Formula	Space group	Case	Method	Remark	Electron effective mass m* [m_0]	observed
triclinic magnesium pyrovanadate (Mg2V2O7)	P-1	(001) in-plane biaxial strain of +1.5%	HSE06	-	4.50	-
tetragonal B7NP6	I-4m2	-	r2SCAN	-	0.34	-
moissanite-6H (silicon carbide)	-	under +3.6% shear between [11-20] and [1-100]	LDA	doubtful: the result may have an error that comes from the set-up or the analysis	0.42	unstrained SiC (6H, P63mc): electron mass = 0.61 m_e
Ga3Al5PAs7	R3m	on the lattice of In3Al5PAs7	PBEsol	-	0.05	-
β-tridymite SiO2	P63/mmc	+3.6% shear strain between [1-100] and [0001]	GLLB-SC	-	0.62	SiO2 (amorphous): electron mass = 0.5 m_e (film, tunnelling effective mass, thermally grown thin oxide, Fowler-Nordheim tunnelling)
monoclinic CsNaZnS2	C2/c	uniaxial [100] strain of +3%, laterally clamped	PBEsol	-	0.25	-
Au3AsS4	Pmn21	-	r2SCAN	doubtful: the gap is so narrow that the bands may be inverted	1.18	-
triclinic Al2SSeTe	P1	P1-ordered, unlike-pair fraction 62%	TASK	-	0.41	-
monoclinic Na2Li2MgZnTe4	Cm	+2.4% [010] uniaxial strain	HSE06	-	0.19	-
tetragonal Rb2PbF2I4	I4/mmm	-	r2SCAN	-	0.40	-
monoclinic Cd3Se2S	Pm	-	PBEsol	-	0.07	-
triclinic Ca2AlCrF10	P-1	-	PBEsol	doubtful	6.65	-
hexagonal lanthana	P-3m1	-1% [11-20] uniaxial strain	WC	doubtful	1.37	-
trigonal barium zincate (BaZnO2)	P3121	(10-10) in-plane biaxial strain of -2.4%	mBJ	-	0.46	-
trigonal mercury sulfide (HgS)	P3m1	-	HISS+SOC	-	0.07	HgS (β, F-43m): electron mass = 0.028 m_e
tetragonal SnGe3SSe3	I4mm	-	BLYP	-	3.20	-
monoclinic strontium orthovanadate (Sr3V2O8)	C2	-	PBEsol	doubtful	2.03	-
monoclinic SnGe3Se3Te	Pm	under +3.38% shear between [010] and [100]	r2SCAN+rVV10	-	0.24	-
CdSc4Sb4Se	R3m	-	r2SCAN	doubtful	0.42	-
orthorhombic Nb2S5	Pnma	-	MGGAC	-	0.92	-
orthorhombic carbon disulfide (CS2)	Pnma	-	r2SCAN+D3(BJ)	doubtful	1.47	-
triclinic BeK2SiTeSe3	P1	-	BEEF-vdW	-	1.19	-
monoclinic Al3Ga3S6TeSe2	Cm	(001) in-plane biaxial strain of +1%	LDA	-	0.22	-
orthorhombic SbNO	I212121	-3% [001] uniaxial strain	MS2	-	0.47	-